First-principles data

Formula; Symmetry; Method; Volume per atom [Å³/atom]
Sc₂HfCo₉; R-3m, #166; r²SCAN; 13
LaCoSb₃; Pbcm, #57; r²SCAN; 25
CuCo₂Fe₃(PO₄)₆; R3, #146; r²SCAN+U; 12
VMoIr₆; P-6m2, #187; r²SCAN; 14